Simulation summary

amorphous SiO2 with a methylated surface, used as a model of SiOCH, having 2.8 Si-CH3 and 1.4 OH per square nanometer, reaction triazole → C2H2N3* + H* (by N-H scission, opening one of the surface's Si-O bonds; triazole = 1,2,4-triazole), 1.45 nm² cell; optB88-vdW//r²SCAN+rVV10 (remark: r2SCAN+rVV10 missed its lab check on barriers; one patch of a glass that a learned potential made; the slab may have a lower form); reaction barrier from the adsorbed state: 2.19 eV; ΔE‡ relative to the separated reactants: 1.09 eV
β-phase Si3N4 (0001) surface functionalized with NH2 at 6.0 groups/nm² and NH at 6.0 groups/nm², etch step (*N)ZrF3 + H2O(g) → *NH + ZrF3(OH)(g) (H2O breaking the last Zr-N back bond; once the site has reacted with 2 HF; Zr in place of the reacting Si atom; the site also has a dative bond to *NH2), 1.50 nm² cell; r²SCAN+rVV10 (remark: this method missed its lab check on barriers); activation energy E_a with respect to the adsorbed reactant state: 0.63 eV; saddle-point energy relative to the separated-reactant asymptote: 0.01 eV; reverse barrier from the adsorbed products: 1.02 eV; largest forward energy span between any two states of the reaction profile, including desorption: 1.87 eV
HfAl2O5 with an amorphous structure, reaction Al-O + NH3 → Al-NH2 + H-O of one molecule with one Al-O bond, at one 1.85 Å bond picked as typical, with the attacked Al bonded to 5 O, and the leaving O to 3 Al at angles of 100° and 131° to the bond; rev-vdW-DF2 on r²SCAN+rVV10 geometries (remark: barely checked against measurements; a learned potential made the glass; other bonds change too; probably about 0.2 eV too low, to judge by coupled cluster on molecules; the search is unsure in glasses with a metal; includes the molecule's move from another atom, where it may react more easily); barrier height from the molecule's lowest-energy configuration adjacent to the bond: 1.95 eV
otherwise H-covered GaN(0001), reaction H2(g) + CH3* → H* + CH4(g) (exchange with a surface group; the molecule's H atom bonds to the surface group's C atom, and the rest of the molecule stays on the surface) at a surface Ga atom, H on three top atoms in four, a neighbouring Ga bears H, 1.05 nm² cell; HSE06-D3(BJ)//r²SCAN+rVV10 (remark: not checked against measurements); energy barrier measured from the adsorbed state: 0.91 eV; ΔE_TS with reactants at infinite separation as reference: 0.67 eV; reverse barrier from the adsorbed products: 1.17 eV; maximum uphill energy along the full pathway through desorption, from any state to any later one: 0.91 eV